Computed values

| Formula | Symmetry | Method | Remark | Excess enthalpy over a mechanical mixture of Cmc21 Al4CO4 and Cmc21 Ga4CO4 [meV atom⁻¹] |
|---|---|---|---|---|
| monoclinic Al1 C1 Ga3 O4 | #9 | r2SCAN+D4 | doubtful: it includes the strain energy of another functional's geometry | 4.696 |
| triclinic ordered Al1.5Ga2.5CO4 | #1 | HISS | doubtful: it includes the strain energy of another functional's geometry | -3.603 |